Calculated properties

| formula | space group | case | functional | remark | result |
|---|---|---|---|---|---|
| alpha-quartz SiO2 | - | complex formed by H in an interstitial position and a F atom occupying an O lattice site (H_i–F_O), spin state with total moment 1 μB for defect charge -1 and 0 μB for defect charge -2 | DD-r²SCAN | it has rearranged away from the named sites; one charge is never the lowest (negative U); the pair isn't bound at some charges | (-1/-2) charge transition level above the VBM 8.20 eV; (-1/-2) charge transition level below the CBM 2.38 eV |
| the reaction SiBrCH3* → SiCH3* + Br* on Si/Ti-terminated C54-TiSi2(131) (axes a < b < c) | - | - | r²SCAN+rVV10//rev-vdW-DF2 | not checked against measurements | reaction energy with each species adsorbed separately -1.12 eV |
| CH3CH2I* → CH2CH2I* + H* on Mo(110) precovered with 10.7 CO/nm² | - | slab cell with a surface area of 1.12 nm² | harmonic transition-state theory on optB88-vdW//rev-vdW-DF2 | the same calculation in rev-vdW-DF2 missed its lab check on clean surfaces' barriers; the barrier may be too high, as the path starts above the reactants' lowest state; further bonds break past the saddle | log₁₀ of the forward rate constant k_f (s⁻¹) at 200 °C 0.8; log₁₀ of the forward rate constant k_f (s⁻¹) at 300 °C 2.8; log₁₀ of the forward rate constant k_f (s⁻¹) at 400 °C 4.2; log10 of the reverse rate constant in s⁻¹ at 300 °C, per site at unit coverages 12.7; log10 of the reactive uptake coefficient at 300 °C, excluding site blocking by the layer -11.6 |
| amorphous oxide of Ga and Zn in the atomic ratio 1:1 | - | Ga atom (bonded to 4 O; 3.27 Å from the defect) at an O vacancy holding two H (charge 0; as two H on metals; the missing O was bonded to 2 Ga and 1 Zn; nearest metals Ga at 1.8 Å, Zn at 2.0 Å, Zn at 3.0 Å, Zn at 3.1 Å and Ga at 3.2 Å) | HSE06 on r²SCAN geometries | such values missed their lab check; a learned potential made the glass; includes a lasting rearrangement of the glass | ⁷¹Ga C_Q 6.2 MHz |
| cubic CoSi2 | No. 225 | decohesion at a (111) layer of scandium atoms substituting for cobalt, fluorite-type structure, 2.05 Sc per nm² (1 per 4 primitive surface cells), charge-neutral cell, cleaved between atomic planes 1.53 Å apart, Si-terminated on both sides | DFT-r2SCAN | - | unrelaxed cleavage energy at full separation 3.056 J/m^2 |
| the reaction Co(acac)2(g) + CH3OH(g) → Co(s) + 4 C2H4(g) + 2 CO2(g) + HCHO(g) | - | acac: acetylacetonate | ωB97M-V with measured sublimation enthalpies | this method missed its lab check | ΔH_298K for the reaction 2.97 eV |
| elementary step CHCC* → CCC* + H* on the Al/Cu-terminated θ-CuAl2(101) surface | - | - | harmonic transition-state theory on rev-vdW-DF2 | this method missed its lab check on barriers; the surface itself rearranges | log₁₀ of the forward rate constant k_f (s⁻¹) at 200 °C -3.1; log₁₀ of the forward rate constant k_f (s⁻¹) at 300 °C -0.3; log₁₀ of the forward rate constant k_f (s⁻¹) at 400 °C 1.7; log10 of the reverse rate constant in s⁻¹ at 300 °C, per site at unit coverages 5.0 |
| the gas-phase reaction HfCpCl3 + B(OH)(OSiH3)2 → Hf(OB(OSiH3)2)Cl3 + CpH | - | second reactant: a molecular model of boron's hydroxyl; surface modeled: silica | transition-state theory with Eckart tunneling on ωB97M-V//ωB97X-D3(BJ) | not checked against measurements; another of the model's groups binds in the highest saddle, which may lie too low; part of the path wasn't followed, so the barrier may be higher | base-10 logarithm of the limiting high-pressure rate constant k_∞ in cm³ molecule⁻¹ s⁻¹ at 100 °C -25.7; base-10 logarithm of the limiting high-pressure rate constant k_∞ in cm³ molecule⁻¹ s⁻¹ at 200 °C -23.9; base-10 logarithm of the limiting high-pressure rate constant k_∞ in cm³ molecule⁻¹ s⁻¹ at 300 °C -22.7; base-10 logarithm of the limiting high-pressure rate constant k_∞ in cm³ molecule⁻¹ s⁻¹ at 400 °C -21.8 |